Simulation summary

## WMoTe4 (tungsten molybdenum telluride) [Cm], uniaxial strain ε = +0.8% along [010]
DFT-PBE results
theoretical band gap E_g: 0.79 eV

## AlPO4 [I-4]
AM05 results
theoretical band gap E_g: 6.19 eV
observed: AlPO4 (phase not stated): optical gap = 8.1 eV

## In2Ga6Se5S3 [P3m1], uniaxial strain ε = -1.6% along [11-20]
PBE+D3(BJ) results
cell length a: 3.763 Å
c lattice constant: 31.99 Å
density: 4.869 g/cm³
mean nearest-neighbor separation: 2.463 Å
shortest S nearest-neighbour distance: 2.384 Å
longest S bond length in the first coordination shell: 2.507 Å

## Ga4Sb3Bi [P-4m2], in the unit cell of Ga4As3Bi
DFT-PBE results
theoretical direct gap E_g,dir: 0.379 eV